First-principles data

At the HSE level, ordered Mg2Sn0.5Ge0.5 (P4/mmm) (remark: doubtful: it includes the strain energy of another functional's geometry) shows an energy of mixing from Mg2Ge and Mg2Sn in the Fm-3m structure of 18.20 meV/atom.